Calculated properties

CrTi5N6(010) (space group No. 12), 8.9 Å film by r²SCAN (remark: not the ground state) → net magnetic moment μ 0.15 Bohr magnetons per atom
RuMgO4, slab model of the (001) surface, about 8 Å thick ({101} on the underlying tetragonal axes), with S for the outermost O by r²SCAN (remark: doubtful: the cells may be in different spin or electronic states, so their differences needn't come from the stated change) → net magnetic moment μ 0.28 Bohr magnetons per atom